{"compound": "rhombohedral MgPbTl₂O₆", "space_group": "No. 146", "method": "r2SCAN shifted to the HSE06 gap", "refractive index at long wavelengths": 2.36, "electronic permittivity": 5.56, "refractive index at 589 nm": 2.68, "birefringence at long wavelengths": 0.106, "birefringence at 589 nm": 0.197, "onset of direct absorption at 1 per μm [eV]": 1.74}
{"compound": "Ag5(PO4)Te", "space_group": "P4/nmm", "method": "r2SCAN shifted to the HSE06 gap", "refractive index at long wavelengths": 2.50, "electronic permittivity": 6.25, "refractive index at 589 nm": 2.77, "birefringence at long wavelengths": 0.118, "birefringence at 589 nm": 0.186, "onset of direct absorption at 1 per μm [eV]": 1.78}
{"compound": "Cs3TiF7", "space_group": "P4/mbm", "method": "r2SCAN shifted to the HSE06 gap", "refractive index at long wavelengths": 1.54, "electronic permittivity": 2.36, "refractive index at 589 nm": 1.55, "birefringence at long wavelengths": 0.005, "birefringence at 589 nm": 0.005, "Abbe number": 64}
{"compound": "orthorhombic CuK₂As", "space_group": "No. 63", "method": "r2SCAN+rVV10 shifted to the HSE06 gap", "refractive index at long wavelengths": 2.47, "electronic permittivity": 6.09, "refractive index at 589 nm": 2.92, "birefringence at long wavelengths": 0.387, "birefringence at 589 nm": 0.717, "onset of direct absorption at 1 per μm [eV]": 2.28}
{"compound": "CaMgCo2F8", "space_group": "Cmmm", "method": "r2SCAN+U shifted to the HSE06 gap", "refractive index at long wavelengths": 1.47, "electronic permittivity": 2.16, "refractive index at 589 nm": 1.48, "birefringence at long wavelengths": 0.026, "birefringence at 589 nm": 0.027, "Abbe number": 84}
{"compound": "monoclinic Fe₄Cs₇F₁₅", "space_group": "No. 14", "method": "r2SCAN+U shifted to the HSE06 gap", "refractive index at long wavelengths": 1.55, "electronic permittivity": 2.41, "refractive index at 589 nm": 1.56, "birefringence at long wavelengths": 0.006, "birefringence at 589 nm": 0.007, "Abbe number": 63}
{"compound": "triclinic C₂₀H₂₆MnN₄O₁₂S₂", "space_group": "No. 2", "method": "r2SCAN+rVV10 shifted to the HSE06 gap", "refractive index at long wavelengths": 1.72, "electronic permittivity": 2.97, "refractive index at 589 nm": 1.76, "birefringence at long wavelengths": 0.321, "birefringence at 589 nm": 0.361, "onset of direct absorption at 1 per μm [eV]": 3.07}
{"compound": "orthorhombic ZnTbRbTe₃", "space_group": "No. 63", "method": "r2SCAN+rVV10 shifted to the HSE06 gap", "refractive index at long wavelengths": 2.56, "electronic permittivity": 6.55, "refractive index at 589 nm": 2.86, "birefringence at long wavelengths": 0.168, "birefringence at 589 nm": 0.344, "onset of direct absorption at 1 per μm [eV]": 2.25}
{"compound": "tetragonal V₂Ba₃O₇", "space_group": "No. 139", "method": "r2SCAN+U shifted to the HSE06 gap", "refractive index at long wavelengths": 2.21, "electronic permittivity": 4.88, "refractive index at 589 nm": 2.30, "birefringence at long wavelengths": 0.146, "birefringence at 589 nm": 0.172, "onset of direct absorption at 1 per μm [eV]": 3.72}
{"compound": "K2BaGeO4", "space_group": "I-4", "method": "r2SCAN shifted to the HSE06 gap", "refractive index at long wavelengths": 1.66, "electronic permittivity": 2.76, "refractive index at 589 nm": 1.69, "birefringence at long wavelengths": 0.016, "birefringence at 589 nm": 0.015, "Abbe number": 40}
{"compound": "orthorhombic SnHgEuS₄", "space_group": "No. 40", "method": "r2SCAN+rVV10 shifted to the HSE06 gap", "refractive index at long wavelengths": 2.65, "electronic permittivity": 7.01, "refractive index at 589 nm": 2.53, "birefringence at long wavelengths": 0.347, "birefringence at 589 nm": 0.535, "onset of direct absorption at 1 per μm [eV]": 1.65}
{"compound": "monoclinic Na₂S₂O₅", "space_group": "No. 14", "method": "r2SCAN shifted to the HSE06 gap", "refractive index at long wavelengths": 1.64, "electronic permittivity": 2.70, "refractive index at 589 nm": 1.67, "birefringence at long wavelengths": 0.178, "birefringence at 589 nm": 0.216, "Abbe number": 30}
{"compound": "hexagonal RhAgO₂", "space_group": "No. 194", "method": "r2SCAN shifted to the HSE06 gap", "refractive index at long wavelengths": 2.82, "electronic permittivity": 7.93, "refractive index at 589 nm": 3.16, "birefringence at long wavelengths": 0.001, "birefringence at 589 nm": 0.201, "onset of direct absorption at 1 per μm [eV]": 2.46}
{"compound": "trigonal PuAgNaBr₆", "space_group": "No. 163", "method": "r2SCAN+rVV10 shifted to the HSE06 gap", "refractive index at long wavelengths": 2.12, "electronic permittivity": 4.51, "refractive index at 589 nm": 2.48, "birefringence at long wavelengths": 0.084, "birefringence at 589 nm": 0.312, "onset of direct absorption at 1 per μm [eV]": 1.65}
{"compound": "triclinic AuLu₃O₆", "space_group": "No. 2", "method": "r2SCAN shifted to the HSE06 gap", "refractive index at long wavelengths": 2.15, "electronic permittivity": 4.61, "refractive index at 589 nm": 2.21, "birefringence at long wavelengths": 0.287, "birefringence at 589 nm": 0.342, "Abbe number": 23}
{"compound": "monoclinic ScLiI₄", "space_group": "No. 12", "method": "r2SCAN+rVV10 shifted to the HSE06 gap", "refractive index at long wavelengths": 2.18, "electronic permittivity": 4.74, "refractive index at 589 nm": 2.32, "birefringence at long wavelengths": 0.121, "birefringence at 589 nm": 0.177, "onset of direct absorption at 1 per μm [eV]": 2.57}